Simulation summary

| Formula | Symmetry | Case | Method | Remark | Result |
|---|---|---|---|---|---|
| ordered Sn0.4Ge0.6 | Cm | - | r2SCAN+rVV10 | - | density of states within about 0.4 eV of the Fermi energy 0.069 states/eV per atom |
| (10-10) Sc4Rh2AuCu surface | R-3m | thickness t = 6.6 Å | DFT-PBEsol | - | E_surf 1.62 J/m^2 |
| CdI2-type PdTe2 | - | - | HISS | - | density of states within about 0.4 eV of the Fermi energy 0.364 states/eV per atom |
| Hf4S7Se | - | neutral S vacancy (site 2 of 7) in a sheet, 36-atom cell | HSE12 | doubtful | M_tot per cell 0.000 μB |